Calculated properties

According to HSE, interstitial H near the interface of amorphous Al2O3 on amorphous SiO2 (4.9 Å into the amorphous Al2O3 from interface 2, bonded to 1 O at charge +1, bonded to 2 Al at charge -1) (remark: one site in one model; a metastable level; includes a wider rearrangement of the stack; the H stays a proton, with its electrons on the stack's own atoms; not converged with the cell's size; this method missed its lab check) has a transition level above valence band of amorphous Al2O3 (0/-1) of 2.06 eV, a transition level below conduction band of amorphous Al2O3 (0/-1) of 3.37 eV, a transition level above valence band of amorphous SiO2 (0/-1) of 2.55 eV and a transition level below conduction band of amorphous SiO2 (0/-1) of 4.92 eV.